[GGA-PBE] Fe2Ni3, (100) film, about 7 Å thick ({211} on the underlying cubic axes): net magnetization = 1.54 Bohr magnetons per atom
[DFT-LDA] Mn-Zn-Al compound Mn₂ZnAl (P4/mmm, No. 123), (110)-oriented surface, 3.8 Å film: net magnetization = 1.63 Bohr magnetons per atom